First-principles data

| Formula | Symmetry | Functional | Phonon energy at 50% accumulation of the 77 K electrical resistivity [meV] |
|---|---|---|---|
| AlGa6Y2 | P-3m1, No. 164 | r2SCAN meta-GGA | 12 |